{"formula": "BaZrO3", "sg": "I4/mcm", "case": "Na substituting for Zr, 1 in 8", "xc": "SCAN+rVV10", "cell spin magnetic moment [Bohr magnetons]": 2.981, "maximum atom-resolved spin moment [Bohr magnetons]": 0.347}
{"formula": "CrPd14Ag", "sg": "P4/mmm", "case": "In substituting for Pd (site 1 of 5), 1 in 28", "xc": "r²SCAN", "remark": "doubtful", "cell spin magnetic moment [Bohr magnetons]": 3.12}
{"formula": "SiC2N4", "sg": "Pn-3m", "case": "Ga substituting for Si, 1 in 8", "xc": "r²SCAN", "cell spin magnetic moment [Bohr magnetons]": 1, "maximum atom-resolved spin moment [Bohr magnetons]": 0.039}
{"formula": "Ta2CrS6", "sg": "C2/m", "case": "neutral Ta vacancy, 36-atom cell", "xc": "rVV10", "cell spin magnetic moment [Bohr magnetons]": 10.94, "maximum atom-resolved spin moment [Bohr magnetons]": 2.529}
{"formula": "Mn2O6Ti", "sg": "P-31m", "case": "neutral interstitial O, 27-atom host supercell", "xc": "r²SCAN", "remark": "not the ground state", "cell spin magnetic moment [Bohr magnetons]": 18, "maximum atom-resolved spin moment [Bohr magnetons]": 2.574}
{"formula": "B4PAs2Sb", "sg": "Pmm2", "case": "neutral P interstitial, 64-atom cell", "xc": "r²SCAN", "cell spin magnetic moment [Bohr magnetons]": 0.926, "maximum atom-resolved spin moment [Bohr magnetons]": 0.088}
{"formula": "rock-salt barium monoxide", "case": "Si dopant on an O site, 3.7% Si-doped", "xc": "DD-r²SCANH", "cell spin magnetic moment [Bohr magnetons]": 2, "maximum atom-resolved spin moment [Bohr magnetons]": 0.478}
{"formula": "Br3ClFr4", "sg": "Pm-3m", "case": "neutral vacant Fr site (next to 6 Br), 32-atom host supercell", "xc": "r²SCAN+D3(BJ)-ATM", "cell spin magnetic moment [Bohr magnetons]": 1, "maximum atom-resolved spin moment [Bohr magnetons]": 0.135}
{"formula": "GeN8Si4Sn", "sg": "I-4", "case": "neutral Si-on-N antisite defect (next to 2 Si), 28-atom host supercell", "xc": "AM05", "cell spin magnetic moment [Bohr magnetons]": 0.979, "maximum atom-resolved spin moment [Bohr magnetons]": 0.249}
{"formula": "BaLaNO", "sg": "Pmc21", "case": "neutral Ba vacancy, 32-atom cell", "xc": "r²SCAN+D3(BJ)-ATM", "remark": "doubtful: it relaxed to a cell whose proportions differ from the given one's by over 8%", "cell spin magnetic moment [Bohr magnetons]": 2, "maximum atom-resolved spin moment [Bohr magnetons]": 0.599}
{"formula": "calcium orthostannate", "sg": "Pbam", "case": "Mg dopant on a Sn site, 1 out of 4", "xc": "GGA-PBEsol", "cell spin magnetic moment [Bohr magnetons]": 2, "maximum atom-resolved spin moment [Bohr magnetons]": 0.296}
{"formula": "O6PtSr3Zn", "sg": "R-3c", "case": "B dopant on a Zn site, 1 out of 4", "xc": "GGA-PBEsol", "cell spin magnetic moment [Bohr magnetons]": 1, "maximum atom-resolved spin moment [Bohr magnetons]": 0.229}
{"formula": "Ba3NiO4", "sg": "R-3c", "case": "Se dopant on a Ni site, 1 out of 4", "xc": "r²SCAN+rVV10", "cell spin magnetic moment [Bohr magnetons]": 6, "maximum atom-resolved spin moment [Bohr magnetons]": 1.399}
{"formula": "Cs2H6MnNa", "sg": "P-3m1", "case": "neutral vacant Mn site, 60-atom host supercell", "xc": "PBEsol+SOC", "cell spin magnetic moment [Bohr magnetons]": 13, "maximum atom-resolved spin moment [Bohr magnetons]": 3.000, "maximum on-site orbital magnetic moment (absolute value) [Bohr magnetons]": 0.011}
{"formula": "CrPd14V", "sg": "P4/mmm", "case": "neutral vacant Pd site (site 3 of 5), 32-atom host supercell", "xc": "r²SCAN", "remark": "doubtful", "cell spin magnetic moment [Bohr magnetons]": 7.574}
{"formula": "Ba3Mg2Cu2Sb4", "sg": "P-3m1", "case": "La substituting for Ba (12-fold site), 1 in 12", "xc": "r²SCAN+D3(BJ)-ATM", "remark": "doubtful", "cell spin magnetic moment [Bohr magnetons]": 0.000, "maximum atom-resolved spin moment [Bohr magnetons]": 0.000}
{"formula": "w-aluminum nitride", "case": "vanadium dopant on an Al site, 1 out of 36", "xc": "GGA-PBEsol", "cell spin magnetic moment [Bohr magnetons]": 2, "maximum atom-resolved spin moment [Bohr magnetons]": 1.485}
{"formula": "CeC3O6H3", "sg": "R3m", "case": "neutral vacant C site, 26-atom host supercell", "xc": "HSE06", "cell spin magnetic moment [Bohr magnetons]": 0.000, "maximum atom-resolved spin moment [Bohr magnetons]": 0.000}
{"formula": "AgAlS2", "sg": "P3m1", "case": "Bi substituting for S (4-fold site), 12.5% Bi", "xc": "r²SCAN", "remark": "doubtful", "cell spin magnetic moment [Bohr magnetons]": 0.375, "maximum atom-resolved spin moment [Bohr magnetons]": 0.107}
{"formula": "As3GaIn5Sb3", "sg": "P3m1", "case": "neutral vacant In site (site 4 of 5), 36-atom host supercell", "xc": "r²SCAN", "remark": "doubtful", "cell spin magnetic moment [Bohr magnetons]": 0.375, "maximum atom-resolved spin moment [Bohr magnetons]": 0.064}
{"formula": "Se4SnV", "case": "S dopant on a Se site (next to 2 Sn and 1 V) in a sheet, 4.17% S-doped", "xc": "HSE06", "cell spin magnetic moment [Bohr magnetons]": 6.044}
{"formula": "cobalt(II) fluorosulfate", "sg": "P-3", "case": "neutral vacant F site, 33-atom host supercell", "xc": "r²SCAN+rVV10", "cell spin magnetic moment [Bohr magnetons]": 10, "maximum atom-resolved spin moment [Bohr magnetons]": 2.704}
{"formula": "Al3GaIn2P6", "sg": "P3m1", "case": "neutral vacant Al site (site 2 of 3), 36-atom host supercell", "xc": "GGA-PBEsol", "remark": "doubtful", "cell spin magnetic moment [Bohr magnetons]": 0.155, "maximum atom-resolved spin moment [Bohr magnetons]": 0.020}
{"formula": "Br3KSr", "sg": "Cmcm", "case": "Se dopant on a Br site (next to 2 K and 2 Sr), 1 out of 18", "xc": "rMGGAC", "cell spin magnetic moment [Bohr magnetons]": 1, "maximum atom-resolved spin moment [Bohr magnetons]": 0.529}
{"formula": "GaPt8", "sg": "I4/mmm", "case": "Ni dopant on a Pt site (next to 2 Ga and 10 Pt), 1 out of 24", "xc": "r²SCAN", "remark": "doubtful", "cell spin magnetic moment [Bohr magnetons]": 2.854}
{"formula": "AgMnS4Ti", "sg": "Imma", "case": "neutral Ti-on-Mn antisite defect, 28-atom host supercell", "xc": "HSEsol", "cell spin magnetic moment [Bohr magnetons]": 4.674, "maximum atom-resolved spin moment [Bohr magnetons]": 4.099}
{"formula": "Rb3SbF6", "sg": "R3", "case": "Zn substituting for Sb, 1 in 4", "xc": "GGA-PBEsol", "cell spin magnetic moment [Bohr magnetons]": 1, "maximum atom-resolved spin moment [Bohr magnetons]": 0.058}
{"formula": "Al3As5BIn", "sg": "R3m", "case": "Pb dopant on an In site, 1 out of 4", "xc": "GGA-PBEsol", "remark": "doubtful: the moment doesn't fit the electron count, so bands are partly filled on this k-mesh", "cell spin magnetic moment [Bohr magnetons]": 0.550, "maximum atom-resolved spin moment [Bohr magnetons]": 0.066}
{"formula": "BaK4O12U3", "sg": "Im-3m", "case": "F dopant on an O site (next to 2 U), 1 out of 24", "xc": "GGA-PBEsol", "cell spin magnetic moment [Bohr magnetons]": 1, "maximum atom-resolved spin moment [Bohr magnetons]": 0.191}
{"formula": "β-InSe", "sg": "P63/mmc", "case": "Rh substituting for Se, 1 in 16", "xc": "rVV10", "remark": "doubtful: the moment doesn't fit the electron count, so bands are partly filled on this k-mesh", "cell spin magnetic moment [Bohr magnetons]": 0.531, "maximum atom-resolved spin moment [Bohr magnetons]": 0.069}
{"formula": "Hg4Se3Te3Zn2", "sg": "Pm", "case": "As dopant on a Te site (next to 4 Hg), 1 out of 6", "xc": "r²SCAN+rVV10", "remark": "doubtful: the moment doesn't fit the electron count, so bands are partly filled on this k-mesh", "cell spin magnetic moment [Bohr magnetons]": 0.625, "maximum atom-resolved spin moment [Bohr magnetons]": 0.126}
{"formula": "Hf3S5Te3Zr", "sg": "Pm", "case": "neutral vacant Hf site (4-fold site), 24-atom host supercell", "xc": "rVV10", "remark": "doubtful", "cell spin magnetic moment [Bohr magnetons]": 0.225, "maximum atom-resolved spin moment [Bohr magnetons]": 0.048}